DFT results

formula, system, method, remark, result
NH2 adsorbed on Ru(10-15) precovered with 5.9 C2H5 per nm², 1.35 nm² cell, RPBE//rev-vdW-DF2, the same calculation in rev-vdW-DF2 missed its lab check on clean surfaces; the layer has a lower arrangement that the search missed; the search may have missed a lower arrangement of the layer, ΔE_form (ref. NH3(g) and H2(g)) 0.15 eV; change in adsorption energy relative to the clean surface (positive = weaker binding) 0.98 eV
atomic Ir adsorbed on Ir(111) precovered with 5.8 CO per nm², periodic surface cell of 1.03 square nanometres, r2SCAN+rVV10//rev-vdW-DF2, the same calculation in rev-vdW-DF2 missed its lab check on clean surfaces, E_form relative to bulk Ir 2.17 eV; change in adsorption energy relative to the clean surface (positive = weaker binding) 0.23 eV
TiF adsorbed on Si-terminated C54-TiSi2(111) precovered with 8.8 Si per nm², 1.36 nm² cell, rev-vdW-DF2, this method missed its lab check on clean surfaces, formation energy w.r.t. Ti(s) + HF(g) + H2(g) -2.52 eV; change in adsorption energy relative to the clean surface (positive = weaker binding) -0.15 eV
amorphous In2O3 containing one interstitial O2 molecule, "site beside a cavity, triplet O2 when q = 0, no metal–O bond at either end, n-type limit with EF at the CBM, vs. O2 gas", HSE06 (relaxed in HSE06), "a learned potential made the glass; not checked against measurements, and a related check on crystals missed; without dispersion; one site in one model", E^f (q = 0) 0.87 eV; E^f (q = -1) 0.51 eV
Al(CH3CH(CH2)CH3)(acac) adsorbed on Al-terminated θ-CuAl2(001), acac: acetylacetonate, rev-vdW-DF2, this method missed its lab check, "energy of formation from Al(s), CH4(g), H2O(g) and H2(g) 4.19 eV"
CH2NH2 adsorbate on Ru/Si-terminated RuSi(110) in the CsCl structure, -, optB88-vdW//rev-vdW-DF2, the same calculation in rev-vdW-DF2 missed its lab check, "formation energy taking CH4(g), NH3(g) and H2(g) as reference states 0.67 eV"
an O vacancy in amorphous In-Ga-Zn oxide (In:Ga:Zn = 2:3:1), "mean over 10 sites with 1 In + 2 Ga around the O site, Fermi level at the conduction band minimum, against ½O2", HSE06, a learned potential made the glass; not checked against measurements, E^f (q = +2) 3.50 eV
interstitial H near the interface of amorphous Al2O3 on amorphous InGa3Zn2O8, "0.6 Å into the amorphous InGa3Zn2O8 from interface 1, bonded to 1 O at charge +1, bonded to 1 Ga + 1 Zn at charge -1, Fermi level at the VBM of amorphous InGa3Zn2O8, against H2 molecules", HSE06, one site in one model; not checked against measurements, defect formation energy E_f for q = +1 -3.79 eV
substitutional chlorine impurity (Cl_O) in amorphous InGaZnO4 prepared by melt quenching at 270 K/ps, "O site, original bond lengths Ga–O 1.87 Å, Zn–O 2.03 and 2.05 Å, In–O 2.26 Å, EF at the CBM, referenced to ½Cl2 and ½O2", HSE06 (relaxed in HSE06), a learned potential made the glass; not checked against measurements; one site in one model; includes a lasting rearrangement of the glass, E^f (q = +1) 1.77 eV
SiH2F on the Mo/Si-terminated (110) surface of tetragonal MoSi2, -, rev-vdW-DF2, this method missed its lab check, "formation energy taking HF(g), SiH4(g) and H2(g) as reference states -2.25 eV"
OH adsorbed on the Ni/Si-terminated NiSi(111) surface, -, rev-vdW-DF2, this method missed its lab check, ΔE_form (ref. H2O(g) and H2(g)) -1.39 eV
N on O's site in amorphous In-Ga-Zn oxide (In:Ga:Zn = 2:1:2), "at an O site originally bonded to Ga at 1.82 Å, Ga at 1.85 Å, Zn at 1.98 Å, Fermi level at the conduction band minimum, against ½N2 and ½O2", HISS, "a learned potential made the glass; not checked against measurements, and a related check on crystals missed; a single hole may be bound too weakly; one site in one model", E^f (q = 0) 4.68 eV
CH3CCHCCH adsorbed on the (010) surface of ScSi with mixed Sc/Si termination (lattice parameters c < a < b), -, RPBE//rev-vdW-DF2, the same calculation in rev-vdW-DF2 missed its lab check, ΔE_form (ref. CH4(g) and H2(g)) 6.76 eV
Cl on O's site in amorphous In-Ga-Zn oxide (In:Ga:Zn = 10:1:1), "mean over sites, Fermi level at the conduction band minimum, against ½Cl2 and ½O2", HSE06 (relaxed in HSE06), "a learned potential made the glass; not checked against measurements; the sites that gave a value needn't be typical; some sites trap no further electrons; some of its traps are shallow in r2SCAN, and may ionise in a larger cell", E^f (q = -1) 2.96 eV
substitutional fluorine impurity (F_O) in an amorphous oxide of In and Ga in the atomic ratio 1:2, "at an O site originally bonded to Ga at 1.85 Å, In at 2.12 Å, In at 2.19 Å, Ga at 2.21 Å, Fermi level at the conduction band minimum, against ½F2 and ½O2", HSE06 (relaxed in HSE06), a learned potential made the glass; not checked against measurements; one site in one model, E^f (q = +1) -0.21 eV
CCHC(ads) on CO-precovered Rh(111) with a CO areal density of 4.0 × 10^14 cm⁻², periodic surface cell of 1.01 square nanometres, r2SCAN+rVV10//rev-vdW-DF2, the same calculation in rev-vdW-DF2 missed its lab check on clean surfaces; the slab's lower magnetic state isn't used, ΔE_form (ref. CH4(g) and H2(g)) 4.22 eV; change in adsorption energy relative to the clean surface (positive = weaker binding) 0.07 eV
CH3CHCH adsorbed on the nitrogen-terminated (10-11) face of epsilon-phase TaN, -, rev-vdW-DF2, this method missed its lab check, ΔE_form (ref. CH4(g) and H2(g)) 1.18 eV
substitutional chlorine impurity (Cl_O) in an amorphous oxide of In and Zn in the atomic ratio 1:1, "where the host O had bonds of 1.97 Å to Zn and 2.17, 2.17 and 2.22 Å to In, Fermi level at the bottom of the conduction band, with respect to 1/2 Cl2 and 1/2 O2", r2SCAN, a learned potential made the glass; not checked against measurements; one site in one model, E^f (q = +1) 1.09 eV
N_O in amorphous In-Ga-Zn-O (In:Ga:Zn = 5:1:6), "Fermi energy at the conduction band edge, ½N2 and ½O2 reference states, O site formerly bound to Ga (1.82 Å), Zn (1.85 Å), In (2.06 Å)", DD-PBE0, "a learned potential made the glass; not checked against measurements, and a related check on crystals missed; one site in one model", E^f (q = +1) 5.16 eV; E^f (q = -1) 3.60 eV
atomic hydrogen adsorbed on molybdenum (110) with bromine preadsorbed at 6.2 atoms/nm², periodic surface cell of 1.12 square nanometres, rev-vdW-DF2, this method missed its lab check on clean surfaces, formation energy relative to H2(g) -0.63 eV; change in adsorption energy relative to the clean surface (positive = weaker binding) 0.07 eV
AlClI* on Al-terminated Al3Ti(110), -, RPBE//rev-vdW-DF2, the same calculation in rev-vdW-DF2 missed its lab check, "energy of formation from Al(s), HCl(g), HI(g) and H2(g) -2.87 eV"
interstitial H in amorphous In-Zn oxide (In:Zn = 1:3), "mean over sites, Fermi level at the conduction band minimum, against ½H2", r2SCAN, "a learned potential made the glass; not checked against measurements; some of its traps are shallow in r2SCAN, and may ionise in a larger cell", E^f (q = -1) 1.28 eV; formation energy E_f of the -1 charge state (-1 state restricted to the hydride) 1.49 eV
CH3N(C)CH2CO adsorbed on Ni(111), -, RPBE//rev-vdW-DF2, the same calculation in rev-vdW-DF2 missed its lab check, formation energy w.r.t. CH4(g) + NH3(g) + H2O(g) + H2(g) 6.57 eV
"chlorine interstitial defect in a-In-Ga-O, In/Ga = 1/5", "at a site where it is a chloride anion at net charge -1, Cl bound to neighboring In at 2.55 Å and Ga at 2.65 Å, electron chemical potential at the CBM, μ_Cl = ½μ(Cl2)", HSE06, a learned potential made the glass; not checked against measurements; one site in one model, E^f (q = -1) -0.44 eV